short-circuited Rh(111)/Hf<sub>0.5</sub>Zr<sub>0.5</sub>O<sub>2</sub>(111)/Rh(111) capacitor with the film in the ferroelectric Pca2_1 phase, 6 cation planes thick, ordered alloy, fcc Rh strained to fit the film, abrupt single-domain model, polarization counted from cubic fluorite, with 1/2 O added and 1/2 H added for each outermost cation at its top interface, polarized toward the top interface | RPBE on r²SCAN+rVV10 geometries (remark: not checked against measurements) | internal electric field along the film normal (positive along the polarization) 2.5 MV/cm
a shorted capacitor of polar (Pca21) Hf0.5Zr0.5O2 (001) between O-ended IrO2(100) electrodes, 8 cation planes thick, ordered alloy, rutile IrO2 strained to fit the film, abrupt single-domain model, polarization counted from cubic fluorite, with 1/2 O removed and 1/2 F added for each outermost cation at its top interface, polarized away from the top interface | LDA on r²SCAN+rVV10 geometries (remark: not checked against measurements) | internal electric field along the film normal (positive along the polarization) -6.3 MV/cm
shorted metal-ferroelectric-metal structure of Pca2_1 Hf<sub>0.5</sub>Zr<sub>0.5</sub>O<sub>2</sub>(001) with W(110) as top and bottom electrodes, 8 cation planes thick, ordered alloy, bcc W strained to fit the film, abrupt single-domain model, polarization relative to cubic fluorite, Nb replacing the metal in the top electrode's first plane, P pointing away from the top interface | r²SCAN+rVV10 (remark: not checked against measurements) | internal electric field along the film normal (positive along the polarization) 4.9 MV/cm
a shorted capacitor of polar (Pca21) Hf0.5Zr0.5O2 (001) between Ti-ended TiN(111) electrodes, 8 cation planes thick, ordered alloy, rock-salt TiN strained to fit the film, abrupt single-domain model, polarization counted from cubic fluorite, with 1 O removed for each outermost cation at its top interface, polarized toward the top interface | r²SCAN+rVV10 (remark: not checked against measurements; a band edge is near the Fermi level in r2SCAN+rVV10, so carriers may spill into the film) | internal electric field along the film normal (positive along the polarization) -4.2 MV/cm
FE Hf<sub>0.5</sub>Zr<sub>0.5</sub>O<sub>2</sub> (orthorhombic, Pca21, (001) orientation) contacted on both sides by HfN(001) electrodes shorted together, single-domain ordered-alloy slab with 8 cation planes, rock-salt-structured HfN strained to match it, abrupt contacts, P = 0 for cubic fluorite | LDA on r²SCAN+rVV10 geometries (remark: not checked against measurements; the film became distorted at an interface) | internal electric field along the film normal (positive along the polarization) -5.2 MV/cm
polar tetragonal (P4mm) PbTiO<sub>3</sub>(001) slab between the (001) faces of two short-circuited rhodium electrodes, 16 cation planes thick, TiO<sub>2</sub> bottom and PbO top terminations, fcc Rh coherently strained to the film, atomically sharp monodomain model, downward polarization (away from the top interface) | PBEsol on r²SCAN+rVV10 geometries (remark: not checked against measurements; carriers spilled into the film in r2SCAN+rVV10, so barriers and fields reflect a pinned band edge, not the interface) | internal electric field along the film normal (positive along the polarization) -3.8 MV/cm
short-circuited metal-insulator-metal stack (metal: Mo(110), insulator: wurtzite Al<sub>0.67</sub>Sc<sub>0.33</sub>N(0001)), 8 cation planes thick, ordered alloy with zigzag chains of the rarer cation, bcc Mo strained to fit the film, single domain, with In in place of all the outermost cations at its top interface, polarized toward the top interface | r²SCAN+rVV10 (remark: not checked against measurements; an interface reacted) | internal electric field along the film normal (positive along the polarization) 1.3 MV/cm
a shorted capacitor of polar (Pca21) Hf0.5Zr0.5O2 (001) between RuAl(110) electrodes, 8 cation planes thick, ordered alloy, CsCl-type RuAl strained to fit the film, abrupt single-domain model, polarization counted from cubic fluorite, with 1 O removed for each outermost cation at its top interface, polarized away from the top interface | r²SCAN+rVV10 (remark: not checked against measurements) | internal electric field along the film normal (positive along the polarization) 1.5 MV/cm
(001)-oriented polar orthorhombic ZrO<sub>2</sub> (space group Pca2_1) between short-circuited titanium-terminated TiN(111) electrodes, 8 cation planes thick, rock-salt TiN strained to fit the film, abrupt single-domain model, polarization counted from cubic fluorite, with 1/2 O removed and 1/2 N added for each outermost cation at its top interface, polarized toward the top interface | LDA on r²SCAN+rVV10 geometries (remark: not checked against measurements; a band edge is near the Fermi level in r2SCAN+rVV10, so carriers may spill into the film) | internal electric field along the film normal (positive along the polarization) -2.9 MV/cm
polar tetragonal (P4mm) KNbO<sub>3</sub>(001) slab between the (001) faces of two short-circuited iron electrodes, monodomain ferroelectric of 17 cation planes with NbO<sub>2</sub> terminations, bcc iron epitaxially strained to it, atomically sharp interfaces | r²SCAN+rVV10 (remark: not checked against measurements; sensitive to the k-mesh; carriers spilled into the film in r2SCAN+rVV10, so barriers and fields reflect a pinned band edge, not the interface) | internal electric field along the film normal (positive along the polarization) -2.7 MV/cm
(0001)-oriented wurtzite Zn<sub>0.67</sub>Mg<sub>0.33</sub>O between short-circuited vanadium-terminated VN(111) electrodes, monodomain ordered-alloy slab of 8 cation planes, minority cations forming zigzag chains, NaCl-structure VN strained to be commensurate with the slab | PBEsol on r²SCAN+rVV10 geometries (remark: not checked against measurements; an electrode reconstructed; an interface reacted; carriers spilled into the film in r2SCAN+rVV10, so barriers and fields reflect a pinned band edge, not the interface) | internal electric field along the film normal (positive along the polarization) 7.4 MV/cm
shorted metal-ferroelectric-metal structure of Pca2_1 Hf<sub>0.5</sub>Zr<sub>0.5</sub>O<sub>2</sub>(001) with Mo(110) as top and bottom electrodes, 8 cation planes thick, ordered alloy, bcc Mo strained to fit the film, abrupt single-domain model, polarization counted from cubic fluorite, with Nb in place of all the outermost cations and 1/2 O added for each outermost cation at its top interface, polarized toward the top interface | RPBE on r²SCAN+rVV10 geometries (remark: not checked against measurements) | internal electric field along the film normal (positive along the polarization) 0.9 MV/cm
(001)-oriented polar orthorhombic HfO<sub>2</sub> (space group Pca2_1) between short-circuited tantalum-terminated TaC(111) electrodes, 8 cation layers thick, TaC (NaCl structure) strained to the film's in-plane lattice, single-domain state, abrupt interfaces, polarization zero at cubic fluorite | TASK on r²SCAN+rVV10 geometries (remark: not checked against measurements) | internal electric field along the film normal (positive along the polarization) 4.9 MV/cm
short-circuited Ir(111)/Hf<sub>0.5</sub>Zr<sub>0.5</sub>O<sub>2</sub>(111)/Ir(111) capacitor with the film in the ferroelectric Pca2_1 phase, 6 cation planes thick, ordered alloy, fcc Ir strained to fit the film, abrupt single-domain model, polarization counted from cubic fluorite, with 1/2 O removed and 1/2 F added for each outermost cation at its top interface, polarized away from the top interface | RPBE on r²SCAN+rVV10 geometries (remark: not checked against measurements) | internal electric field along the film normal (positive along the polarization) 2.7 MV/cm
(001)-oriented polar orthorhombic HfO<sub>2</sub> (space group Pca2_1) between short-circuited titanium-terminated TiN(111) electrodes, 8 cation planes thick, rock-salt TiN strained to fit the film, abrupt single-domain model, polarization counted from cubic fluorite, with 1/2 O removed and 1/2 F added for each outermost cation at its top interface, polarized toward the top interface | LDA on r²SCAN+rVV10 geometries (remark: not checked against measurements) | internal electric field along the film normal (positive along the polarization) -0.4 MV/cm
a shorted capacitor of polar (Pca21) HfO2 (001) between Mo(110) electrodes, 8 cation planes thick, bcc Mo strained to fit the film, abrupt single-domain model, polarization counted from cubic fluorite | TASK on r²SCAN+rVV10 geometries (remark: not checked against measurements) | internal electric field along the film normal (positive along the polarization) 2.7 MV/cm
(001)-oriented polar orthorhombic HfO<sub>2</sub> (space group Pca2_1) between short-circuited tantalum-terminated TaN(111) electrodes, 8 cation layers thick, TaN (NaCl structure) strained to the film's in-plane lattice, single-domain state, abrupt interfaces, polarization zero at cubic fluorite | TASK on r²SCAN+rVV10 geometries (remark: not checked against measurements; an electrode reconstructed) | internal electric field along the film normal (positive along the polarization) 5.2 MV/cm
short-circuited Zr(0001)/wurtzite ZnO(0001)/Zr(0001) capacitor, N = 8 cation planes, hexagonal close-packed Zr strained to the film, monodomain | PBEsol on r²SCAN+rVV10 geometries (remark: not checked against measurements; an interface reacted; sensitive to the k-mesh; a band edge is near the Fermi level in r2SCAN+rVV10, so carriers may spill into the film) | internal electric field along the film normal (positive along the polarization) -0.2 MV/cm
short-circuited Cr(111)/ZrO<sub>2</sub>(111)/Cr(111) capacitor with the film in the ferroelectric Pca2_1 phase, single-domain ferroelectric 6 cation planes thick, misfit taken up by straining bcc Cr, abrupt interfaces, taking P = 0 for cubic fluorite | PBEsol on r²SCAN+rVV10 geometries (remark: not checked against measurements; the electrode is strained by up to 6.5%; an electrode reconstructed; sensitive to spin) | internal electric field along the film normal (positive along the polarization) 2.2 MV/cm
(001)-oriented polar orthorhombic Hf<sub>0.5</sub>Zr<sub>0.5</sub>O<sub>2</sub> (space group Pca2_1) between short-circuited tungsten-terminated WN(0001) electrodes, 8 cation layers thick, ordered alloy, NiAs-type WN strained to match the film, abrupt interfaces, single domain, polarization relative to cubic fluorite | RPBE on r²SCAN+rVV10 geometries (remark: not checked against measurements; the electrode is strained by up to 7.2%; sensitive to spin) | internal electric field along the film normal (positive along the polarization) 0.9 MV/cm
tetragonal P42/nmc ZrO<sub>2</sub> (100) film sandwiched between Ni(001) electrodes under short-circuit conditions, 8-cation-layer film on the polar-phase lattice, indexed pseudocubically, 4-fold axis in the plane parallel to the polar phase's long axis, fcc Ni coherently strained to the film, sharp interfaces, monodomain | PBEsol on r²SCAN+rVV10 geometries (remark: not checked against measurements) | abs(E<sub>z</sub>) in the film 0.0 MV/cm
a shorted capacitor of wurtzite ZnO (0001) between WSi2(110) electrodes, 8 cation planes thick, tetragonal WSi2 strained to fit the film, abrupt single-domain model | LDA on r²SCAN+rVV10 geometries (remark: not checked against measurements; the electrode is strained by up to 5.8%; carriers spilled into the film in r2SCAN+rVV10, so barriers and fields reflect a pinned band edge, not the interface) | internal electric field along the film normal (positive along the polarization) 5.0 MV/cm
short-circuited metal-ferroelectric-metal capacitor with (001)-oriented Pca21 HfO<sub>2</sub> and RuAl(110) electrodes, single-domain film of 8 cation layers, sharp interfaces, RuAl (CsCl structure) strained to the film lattice, P relative to cubic fluorite | RPBE on r²SCAN+rVV10 geometries (remark: not checked against measurements) | internal electric field along the film normal (positive along the polarization) 3.7 MV/cm
shorted metal-ferroelectric-metal structure of Pca2_1 ZrO<sub>2</sub>(001) with W(110) as top and bottom electrodes, 8 cation planes thick, bcc W strained to fit the film, abrupt single-domain model, polarization counted from cubic fluorite, with 1 O removed for each outermost cation at its top interface, polarized away from the top interface | r²SCAN+rVV10 (remark: not checked against measurements) | internal electric field along the film normal (positive along the polarization) 3.6 MV/cm
shorted metal-ferroelectric-metal structure of Pca2_1 Hf<sub>0.5</sub>Zr<sub>0.5</sub>O<sub>2</sub>(111) with Ru(0001) as top and bottom electrodes, N = 6 cation planes, ordered solid solution, hcp Ru coherently strained to the film, abrupt single-domain slab, P measured from cubic Fm-3m fluorite, one monolayer of Mo in place of the top electrode's first plane, polarized toward the top interface | TASK on r²SCAN+rVV10 geometries (remark: not checked against measurements) | internal electric field along the film normal (positive along the polarization) -3.7 MV/cm
polar tetragonal (P4mm) PbTiO<sub>3</sub>(001) slab between the (001) faces of two short-circuited iridium electrodes, 16-cation-plane film, TiO<sub>2</sub>-terminated at the bottom and PbO-terminated at the top, Ir (fcc) strained to the film in-plane lattice, sharp interfaces, single domain, polarization up, toward the top electrode | LDA on r²SCAN+rVV10 geometries (remark: not checked against measurements) | internal electric field along the film normal (positive along the polarization) 0.8 MV/cm
shorted capacitor of tetragonal (P4mm) BaTiO<sub>3</sub> (001) on SrO-ended SrRuO<sub>3</sub>(001) and under Pd(001), film 17 cation planes thick, TiO<sub>2</sub>-terminated, cubic perovskite SrRuO<sub>3</sub> and fcc Pd both strained to fit the film, abrupt interfaces and a single domain, polarized downward | TASK on r²SCAN+rVV10 geometries (remark: not checked against measurements; sensitive to spin; a band edge is near the Fermi level in r2SCAN+rVV10, so carriers may spill into the film) | internal electric field along the film normal (positive along the polarization) -1.2 MV/cm
shorted capacitor of polar (Pca21) Hf0.5Zr0.5O2 (001) on Ti-ended TiN(111) and under Ta(110), 8 cation planes thick, ordered alloy, rock-salt TiN and bcc Ta strained to fit the film, abrupt single-domain model, polarization counted from cubic fluorite, polarized away from the top interface | LDA on r²SCAN+rVV10 geometries (remark: not checked against measurements; the film became distorted at an interface) | internal electric field along the film normal (positive along the polarization) -3.1 MV/cm
shorted capacitor of tetragonal (P4mm) PbTiO3 (001) between Ru(0001) electrodes, 11 cation planes thick, ending in TiO2, hcp Ru strained to fit the film, abrupt single-domain model | RPBE on r²SCAN+rVV10 geometries (remark: not checked against measurements; a band edge is near the Fermi level in r2SCAN+rVV10, so carriers may spill into the film) | internal electric field along the film normal (positive along the polarization) -0.7 MV/cm
shorted capacitor of polar (Pca21) Hf0.5Zr0.5O2 (001) on Ti-ended TiN(111) and under Nb-ended NbN(111), 8 cation planes thick, ordered alloy, rock-salt TiN and rock-salt NbN strained to fit the film, abrupt single-domain model, polarization counted from cubic fluorite, polarized away from the top interface | RPBE on r²SCAN+rVV10 geometries (remark: not checked against measurements; an electrode reconstructed; the film became distorted at an interface) | internal electric field along the film normal (positive along the polarization) -3.2 MV/cm
short-circuited metal-insulator-metal stack (metal: Pt(111), insulator: wurtzite AlN(0001)), 8 cation planes thick, fcc Pt strained to fit the film, single domain, with 1/3 F added for each outermost cation at its top interface, polarized away from the top interface | TASK on r²SCAN+rVV10 geometries (remark: not checked against measurements; an interface reacted) | internal electric field along the film normal (positive along the polarization) 3.0 MV/cm
a shorted capacitor of polar (Pca21) ZrO2 (001) between Al(111) electrodes, 8 cation planes thick, fcc Al strained to fit the film, abrupt single-domain model, polarization counted from cubic fluorite | RPBE on r²SCAN+rVV10 geometries (remark: not checked against measurements; the electrode is strained by up to 6.5%) | internal electric field along the film normal (positive along the polarization) 1.3 MV/cm